Simulation summary

formula, space group, theory, largest longitudinal piezoelectric stress coefficient [C/m²], largest longitudinal piezoelectric strain coefficient [pC/N], largest longitudinal piezoelectric voltage coefficient [mV m/N], largest piezoelectric shear coefficient [pC/N], hydrostatic piezoelectric coefficient [pC/N], largest coupling of a longitudinal thickness vibration [%]
monoclinic calcium pyroniobate, P2_1, r2SCAN, 1.50, 8.6, 27.8, 10.4, 3.7, 3.3
hexagonal iron(III) iodate, P6_3, PBEsol+U, 1.76, 43.5, 289.8, 58.2, 39.6, 41.0
orthorhombic GaO3Sc, Pna2_1, r2SCAN, 0.47, 2.1, 15.5, 4.6, 2.2, 0.6
triclinic K2Mg3Te4, P1, r2SCAN+rVV10, 0.10, 4.2, 58.1, 8.4, 1.7, 0.4